Computed values

Q: What does DFT (r2SCAN) give for NiAgTe (P4/nmm)?
A: The intrinsic resistivity at 300 K is 47.7 micro-ohm cm.

Q: What does hybrid DFT (HSE06) give for monoclinic potassium silver zinc oxide (KAgZn3O4) (Cm, #8) (+1.6% (010) biaxial strain)?
A: The computed Eg is 1.67 eV.

Q: What does DFT (r2SCAN) give for monoclinic Au2HgSnS3Te (Cm, #8) (remark: without LO-TO splitting)?
A: The ω_max(Γ) is 344 1/cm.

Q: What does PET-OMat-S (machine-learned potential) give for HfTiVN3 (P3m1) (+0.8% biaxial strain in the (0001) plane)?
A: The strain energy per atom is 1.527 meV/atom and the mean in-plane normal stress in the tension-positive convention is 3.065 GPa.

Task: estimate the PET-MAD-S 1.6 (machine-learned potential) result for orthorhombic scandium hafnium nitride (ScHf2N) (Cmmm, #65).
Answer: arithmetic mean of the Voigt and Reuss shear moduli 43.27 GPa, VRH-averaged elastic modulus E 115.2 GPa, Poisson's ratio νH in the Hill approximation 0.331, aggregate compressional wave velocity VP 4.198 km/s, shear sound speed (polycrystalline) 2.108 km/s and θD^el 269.9 K

Q: What does PET-OMat-S (machine-learned potential) give for orthorhombic Ta2CN (Amm2, #38)?
A: The ΔEf is -0.74 eV per atom.

Task: estimate the DFT (r2SCAN) result for hexagonal barium rhodium boride (BaRh3B2) (P6/mmm, #191) (-2% (0001) biaxial strain).
Answer: minimum optical phonon frequency ω_min at the Γ point (imaginary modes negative) 89.94 1/cm

Task: estimate the DFT (r2SCAN) result for rhombohedral Ba3SiS4O (R3m, #160).
Answer: unit cell dimension a 9.287 angstrom, c-axis lattice parameter 10.14 angstrom, theoretical density 3.842 g cm⁻³, average nearest-neighbor distance ⟨dNN⟩ 2.342 angstrom and avg. NN distance (S) 2.389 angstrom

Q: What does SevenNet-l3i5 (machine-learned potential) give for Sc4Cu3 (R-3m)?
A: The ΔEf is -0.20 eV per atom.

Task: estimate the hybrid DFT (HSE06) result for monoclinic Au2Al2SeS3 (C2, #5).
Answer: computed Eg 2.49 eV

Task: estimate the SOGGA result for RbHgInF6 (P312).
Answer: computed Eg 2.97 eV

Q: What does DFT (r2SCAN) give for tetragonal lanthanum yttrium bismuth antimonide (La4Y4BiSb3) (I4mm, #107)?
A: The electronic DOS in a window of about ±0.4 eV centered on the Fermi energy is 0.901 states/eV per atom, the maximum zone-centre phonon frequency ω_max of the modelled cell is 180.7 1/cm and the energy of mixing ΔE_mix (reference states: LaYBi and LaYSb, both in space group P4/nmm) is 1.109 meV/atom.